Calculated properties

Formula  Symmetry  Method  Result  expt.
Ta  Im-3m  DFT-PBEsol  density 17.02 g/cm³; mean distance to the nearest neighbour 2.841 Å; lattice constant a 3.281 Å; mean distance from the Ta site to its 8 nearest neighbours 2.841 Å  density 16654 kg/m³ (bcc, 293 K), a = 3.298 Å (cI2)
ScGaGeSiO7  P1  DFT (LDA)  theoretical smallest direct gap 3.892 eV  -